ωB97M-V//ωB97X-D3(BJ) run on O⁻ + RuF⁺ ion-pair channel of gas-phase RuOF under electron impact (remark: not checked against measurements; unsure, as CCSD(T) disagrees; a ground state's spin is unsure) finished: thermochemical threshold energy at 0 K = 11.74 eV
ωB97M-V//ωB97X-D3(BJ) run on electron ionization of gaseous Sc(NH2)3 with neutral loss of Sc(NH2)2 to leave NH2⁺ and 2 free electrons (remark: not checked against measurements) finished: thermochemical threshold energy at 0 K = 15.50 eV
ωB97M-V//ωB97X-D3(BJ) run on electron ionization of gaseous Ir(CO)(PH3) with neutral loss of Ir(PH3) to leave CO⁺ and 2 free electrons (remark: not checked against measurements) finished: thermochemical threshold energy at 0 K = 16.52 eV
CCSD(T)//ωB97X-D3(BJ) run on gas-phase ion-pair formation e⁻ + Hacac → CH3CCHC(O)CH3⁺ + OH⁻ + e⁻, parent molecule: acetylacetone (enol) (remark: not checked against measurements) finished: thermochemical threshold energy at 0 K = 10.83 eV
PBE0-D3(BJ)//ωB97X-D3(BJ) run on reaction TiHCl(g) + e⁻ → TiCl(g) + H⁻(g) (remark: not checked against measurements) finished: thermochemical threshold energy at 0 K = 2.06 eV
CCSD(T)//ωB97X-D3(BJ) run on gas-phase dissociative electron attachment e⁻ + SiH3(OSiMe3) → SiH2(OSiMe3)⁻ + H (remark: not checked against measurements) finished: thermochemical threshold energy at 0 K = 2.61 eV
r2SCAN-D4//ωB97X-D3(BJ) run on dissociative attachment of a free electron to SiFBrI2 (gas phase, products SiFI2⁻ and Br) (remark: not checked against measurements) finished: thermochemical threshold energy at 0 K = 0.79 eV
CCSD(T)//ωB97X-D3(BJ) run on gas-phase ion-pair formation e⁻ + AlCl2(OiPr) → AlCl(OiPr)⁺ (rearranged) + Cl⁻ + e⁻ (remark: not checked against measurements) finished: thermochemical threshold energy at 0 K = 8.61 eV
CCSD(T)//ωB97X-D3(BJ) run on the gas-phase dissociative ionization e⁻ + TaCl2(OEt) → TaCl(OEt) + Cl⁺ + 2 e⁻ (remark: not checked against measurements; a ground state's spin is unsure) finished: thermochemical threshold energy at 0 K = 17.64 eV
ωB97M-V//ωB97X-D3(BJ) run on the gas-phase ion-pair formation e⁻ + MoCl5(NHMe2) → MoCl4(NHMe2)⁺ + Cl⁻ + e⁻ (remark: not checked against measurements) finished: thermochemical threshold energy at 0 K = 6.37 eV
B2GP-PLYP-D3(BJ)//ωB97X-D3(BJ) run on gas-phase dissociative ionization e⁻ + WCl5(OEt) → WCl4(OEt)⁺ + Cl + 2 e⁻ (remark: not checked against measurements) finished: thermochemical threshold energy at 0 K = 10.20 eV
ωB97M-V//ωB97X-D3(BJ) run on electron-attachment-induced OH loss from gas-phase MoF5(OH) giving MoF5⁻ (remark: not checked against measurements) finished: thermochemical threshold energy at 0 K = -0.70 eV
B2GP-PLYP-D3(BJ)//ωB97X-D3(BJ) run on GeCl3⁺ + Br + 2e⁻ channel in electron ionization of gaseous GeCl3Br (remark: not checked against measurements) finished: thermochemical threshold energy at 0 K = 11.65 eV
r2SCAN-D4//ωB97X-D3(BJ) run on gas-phase dissociative ionization e⁻ + SiH3(NMe2) → SiH2(NMe2)⁺ + H + 2 e⁻ (remark: not checked against measurements) finished: thermochemical threshold energy at 0 K = 9.97 eV
CCSD(T)//ωB97X-D3(BJ) run on the gas-phase dissociative electron attachment e⁻ + BH(NHMe)2 → BH(NHMe)⁻ + NHMe (remark: not checked against measurements) finished: thermochemical threshold energy at 0 K = 5.21 eV
PBE0-D3(BJ)//ωB97X-D3(BJ) run on dissociative attachment of a free electron to SeO2Br (gas phase, products SeO2⁻ and Br) (remark: not checked against measurements) finished: thermochemical threshold energy at 0 K = -1.55 eV
CCSD(T)//ωB97X-D3(BJ) run on dissociative attachment of a free electron to SOF2 (gas phase, products SF2⁻ and O) (remark: not checked against measurements) finished: thermochemical threshold energy at 0 K = 4.03 eV
ωB97M-V//ωB97X-D3(BJ) run on the gas-phase dissociative ionization e⁻ + SCl2 → SCl + Cl⁺ + 2 e⁻ (remark: not checked against measurements) finished: thermochemical threshold energy at 0 K = 15.61 eV
PBE0-D3(BJ)//ωB97X-D3(BJ) run on the gas-phase dissociative ionization e⁻ + SiF3(OCH2CF3) → SiF2(OCH2CF3) + F⁺ + 2 e⁻ (remark: not checked against measurements) finished: thermochemical threshold energy at 0 K = 24.15 eV
ωB97M-V//ωB97X-D3(BJ) run on gas-phase ion-pair formation e⁻ + Ni(CO)2(py) → Ni(CO)(py)⁻ + CO⁺ + e⁻, py: pyridine (remark: not checked against measurements; the double hybrid and the other functionals disagree) finished: thermochemical threshold energy at 0 K = 14.71 eV
ωB97M-V//ωB97X-D3(BJ) run on dissociative attachment of a free electron to ReO2Cl2 (gas phase, products ReOCl2⁻ and O) (remark: not checked against measurements) finished: thermochemical threshold energy at 0 K = 3.46 eV
B2GP-PLYP-D3(BJ)//ωB97X-D3(BJ) run on gas-phase dissociative ionization e⁻ + GeMe3 → GeMe2 + CH3⁺ + 2 e⁻ (remark: not checked against measurements; a structure keeps a stray imaginary mode) finished: thermochemical threshold energy at 0 K = 11.82 eV
B2GP-PLYP-D3(BJ)//ωB97X-D3(BJ) run on gas-phase dissociative electron attachment e⁻ + Si(OtBu)2 → Si(OtBu) + OtBu⁻ (remark: not checked against measurements) finished: thermochemical threshold energy at 0 K = 3.00 eV
ωB97M-V//ωB97X-D3(BJ) run on Zn(OH)⁺ + H + 2e⁻ channel in electron ionization of gaseous ZnH(OH) (remark: not checked against measurements) finished: thermochemical threshold energy at 0 K = 12.14 eV
ωB97M-V//ωB97X-D3(BJ) run on gas-phase dissociative electron attachment e⁻ + Fe(acac)2 → Fe(acac)⁻ + acac, acac: acetylacetonato (remark: not checked against measurements) finished: thermochemical threshold energy at 0 K = 4.26 eV
ωB97M-V//ωB97X-D3(BJ) run on gas-phase ion-pair formation e⁻ + nPrCHO → CH3CH2CH2CO⁺ + H⁻ + e⁻, parent molecule: butanal (remark: not checked against measurements) finished: thermochemical threshold energy at 0 K = 9.58 eV
ωB97M-V//ωB97X-D3(BJ) run on gas-phase dissociative ionization e⁻ + GeMe3F → GeMe2F⁺ + CH3 + 2 e⁻ (remark: not checked against measurements) finished: thermochemical threshold energy at 0 K = 10.46 eV
ωB97M-V//ωB97X-D3(BJ) run on gas-phase dissociative ionization e⁻ + Si(NMe2)3(OEt) → Si(NMe2)3⁺ + OEt + 2 e⁻ (remark: not checked against measurements; a structure keeps a stray imaginary mode) finished: thermochemical threshold energy at 0 K = 10.00 eV
PBE0-D3(BJ)//ωB97X-D3(BJ) run on gas-phase dissociative electron attachment e⁻ + Se(NHMe)2 → Se(NHMe)⁻ + NHMe (remark: not checked against measurements) finished: thermochemical threshold energy at 0 K = 0.75 eV
B2GP-PLYP-D3(BJ)//ωB97X-D3(BJ) run on gas-phase dissociative ionization e⁻ + InH(OMe)2 → In(OMe)2⁺ + H + 2 e⁻ (remark: not checked against measurements) finished: thermochemical threshold energy at 0 K = 10.15 eV
PBE0-D3(BJ)//ωB97X-D3(BJ) run on gas-phase ion-pair formation e⁻ + Htfac → CH3C(O)CHC(CF2)OH⁺ + F⁻ + e⁻, parent molecule: trifluoroacetylacetone (enol) (remark: not checked against measurements) finished: thermochemical threshold energy at 0 K = 9.54 eV
ωB97M-V//ωB97X-D3(BJ) run on F⁻ + ZrCl3⁺ ion-pair channel of gas-phase ZrFCl3 under electron impact (remark: not checked against measurements) finished: thermochemical threshold energy at 0 K = 11.03 eV